DFT results

Task: estimate the GGA-PBEsol result for ZnSe (+2% biaxial strain in the (110) plane).
Answer: calculated smallest direct gap 0.995 eV
Measurements on unstrained ZnSe (F-43m) find a band gap of 2.67 eV (300 K, direct).

Q: What does MACE-MPA-0 (machine-learned potential) give for CaBi2O6 in P-31m (+1% biaxial strain in the (0001) plane, other dimensions held)?
A: The energy relative to the unstrained cell is 2.631 meV/atom and the mean in-plane stress, positive in tension is 2.663 GPa.